[r2SCAN+rVV10] cubic Au₂Si [No. 225]: DOS within ~0.2 eV of EF = 0.345 states/eV per atom, average vF = 12.20 10⁵ m/s
[MACE-MPA-0 (machine-learned potential)] tetragonal ordered ZrIn₀.₅Al₀.₅ [No. 119]: G_VRH = 45.98 GPa, E_VRH = 120.6 GPa, C11 = 160.6 GPa, C12 = 137.0 GPa, C13 = 56.62 GPa, C33 = 156.5 GPa
[DFT (PBEsol)] tetragonal MgYSn₂ [No. 123]: Debye temperature from elastic constants = 240.7 K
[r2SCAN meta-GGA] orthorhombic La₂HfN [No. 71]: softest optical mode frequency at q = 0 (negative if unstable) = 97.70 cm⁻¹
[r2SCAN meta-GGA] tetragonal Ir₄PdAuZn₆ [No. 139], +1% [001] uniaxial strain: computed band gap = 0.00 eV
[r2SCAN+D3(BJ)] HfSeTe [P3m1], +3.6% uniaxial strain along [11-20]: average transverse strain = -0.695 %
[DFT (PBEsol)] monoclinic Rb₅NaC₂O₆F₂ [No. 6]: CBM effective mass = 0.57 m0
[PET-OMat-S+D3(BJ) (machine-learned potential)] monoclinic Co₂P₂SeS [No. 4]: G_VRH = 120.9 GPa, E_VRH = 290.0 GPa, highest Γ-point phonon frequency of the simulation cell = 454.4 cm⁻¹, excess enthalpy over a mechanical mixture of P213 CoPS and P213 CoPSe = 14.89 meV per atom, VRH Poisson's ratio = 0.199, longitudinal wave velocity of the polycrystalline aggregate = 7.326 km s⁻¹